Ba$_{3}$Ca$_{3}$Se$_{5}$S [#8] by r2SCAN-L -> calculated band gap 2.15 eV
CsRbHOCl [#1], +0.75% isotropic strain within the (001) plane by evGW0@r2SCAN -> calculated band gap 6.02 eV
Ga$_{4}$AlSb$_{4}$As [#44] by HSE -> calculated band gap 0.92 eV
NbVFe$_{2}$Sb$_{2}$ [#115] by r²SCAN -> calculated band gap 0.48 eV